crystal & system & theory & remark & result \\
\hline
a-GaZnO (Ga:Zn = 5:1) & O atom (bonded to 3 Ga; 3.93 Å from the defect) at an O vacancy holding two H (charge +2; as one H on metal and a hydroxyl; the missing O was bonded to 2 Ga and 2 Zn; nearest metals Ga at 1.8 Å, Zn at 2.2 Å, Ga at 2.3 Å, Zn at 2.5 Å and Ga at 3.2 Å) & LAK on r2SCAN geometries & such values missed their lab check; a learned potential made the glass & ¹⁷O quadrupole coupling C_Q (eQV_zz/h) 4.05 MHz \\
a-GaZnO (Ga:Zn = 1:1) & O atom (bonded to 1 Ga and 3 Zn; 3.63 Å from the defect) at interstitial H (charge -1; as a hydroxyl; nearest metals Ga at 2.3 Å, Zn at 2.5 Å, Zn at 2.8 Å, Zn at 2.9 Å and Zn at 3.0 Å) & LAK on r2SCAN geometries & such values missed their lab check; a learned potential made the glass; metals trap two of the electrons, and in HSE06 such forms are almost never as stable as charge +1; includes a lasting rearrangement of the glass & ¹⁷O quadrupole coupling C_Q (eQV_zz/h) -1.24 MHz \\
Ge(OH)3-NH2 + HF/H3O⁺ reaction (aq, Ge–N cleavage, cluster model of oxidized Ge nitride surface) & 1 M pre-complexed etchant, +3 explicit H2O, associative route & r2SCAN-D4/SMD//B3LYP-D4 & this method missed its lab check; in ωB97M-V/SMD it lies below a neighboring minimum, so is no barrier from that side & free energy of TS1 (Ge–F formation with H transfer) relative to the isolated reactants at 25 °C -23.0 kJ mol⁻¹ \\
gas-phase dissociation SnCl2(NMe2) → SnCl2 + NMe2 & - & ωB97M-V//ωB97X-D3(BJ) & not checked against measurements & BDE(0 K) 1.03 eV \\